Simulation summary

[AM05] InSSbSn [R3m] (remark: doubtful: it includes the strain energy of another functional's geometry): formation energy per atom = -0.17 eV per atom
[r²SCAN] KNaRbIrH6 [F-43m]: formation energy per atom = -0.39 eV per atom
[r²SCAN] Li2MgN2Zn [R3m]: formation energy per atom = -0.64 eV per atom
[PET-OMat-S (machine-learned potential)] Ta3Ti2CN4 [P-6m2]: formation energy per atom = -1.08 eV per atom